Computed values

Sm2Rh3Zn(21-31) surface (R-3m) by r2SCAN → surface energy σ 1.56 J m⁻²
MgHgSeS (P3m1), (10-10) surface by r2SCAN+rVV10 → surface energy σ 0.44 J m⁻²
ScNi4Zn(210) surface (F-43m), no spin by r2SCAN → surface energy σ 2.23 J m⁻²
Pb16MnZr15O48(11-1) surface (P1) by r2SCAN → surface energy σ 1.17 J m⁻²
CuC6O4N6H4(100) surface (C2/m) by r2SCAN+rVV10 → surface energy σ 0.18 J m⁻²
A15 V3Si (Pm-3n), (210) surface by r2SCAN → surface energy σ 2.55 J m⁻²
La3Ac(001) surface (I4/mmm) by r2SCAN → surface energy σ 0.70 J m⁻²
Nb6ReAu(201) surface (Pm-3) by r2SCAN → surface energy σ 2.64 J m⁻²
Co2ZnSi(001) surface (P4/mmm), no spin by PBEsol → surface energy σ 2.16 J m⁻²
Mg2AgGa3(110) surface (Cmcm) by r2SCAN → surface energy σ 0.56 J m⁻²
pyrochlore Cd2Ir2O7(111) surface by r2SCAN+rVV10 → surface energy σ 1.56 J m⁻²
AlGe(001) surface (P-1) by r2SCAN (remark: perhaps lowered by a distortion) → surface energy σ 0.41 J m⁻²
SrAg9Zn2 (I41/amd), (100) surface by r2SCAN → surface energy σ 0.93 J m⁻²
NbZn2Al(111) surface (P4/mmm) by r2SCAN → surface energy σ 1.94 J m⁻²
YAg2Zn3(10-13) surface (P6/mmm) by r2SCAN → surface energy σ 1.28 J m⁻²
SrLa8MgSi6O26(10-12) surface (P3) by r2SCAN → surface energy σ 1.10 J m⁻²
La3GaO6(221) surface (Cmc21) by r2SCAN → surface energy σ 0.97 J m⁻²
TaBe12 (I4/mmm), (112) surface by r2SCAN → surface energy σ 2.54 J m⁻²
ZnInAlS4(101) surface (I-4) by r2SCAN+rVV10 (remark: may be polar) → surface energy σ 0.69 J m⁻²
SrLaNi8B2 (P6/mmm), (11-23) surface, no spin by PBEsol → surface energy σ 1.88 J m⁻²
CsYHgTe3(010) surface (Cmcm) by r2SCAN+rVV10 → surface energy σ 0.29 J m⁻²
La4Pb3(411) surface (I-43d) by PBEsol → surface energy σ 0.97 J m⁻²
LaGa2Al2(114) surface (I4/mmm) by r2SCAN → surface energy σ 0.89 J m⁻²
TiGe11N16(10-1) surface (Pm) by r2SCAN (remark: may be polar) → surface energy σ 1.90 J m⁻²
Cs3In2Bi2(017) surface (Immm) by r2SCAN+rVV10 (remark: perhaps lowered by a distortion) → surface energy σ 0.29 J m⁻²
Ni3Ir2(01-12) surface (R-3m) by r2SCAN → surface energy σ 2.43 J m⁻²
Sc5Te4(110) surface (I4/m) by r2SCAN → surface energy σ 0.36 J m⁻²
CaY2Ga6(10-11) surface (P6/mmm) by r2SCAN → surface energy σ 1.20 J m⁻²
antiperovskite Sr3PbO (Pm-3m), (210) surface by r2SCAN+rVV10 → surface energy σ 0.98 J m⁻²
La8InAl7O24(110) surface (Pm-3m) by r2SCAN (remark: may be polar) → surface energy σ 1.75 J m⁻²
Cd2SnSiP4(110) surface (I-4) by r2SCAN+rVV10 → surface energy σ 0.88 J m⁻²
dinickel boride(321) surface (I4/mcm), no spin by PBEsol → surface energy σ 2.70 J m⁻²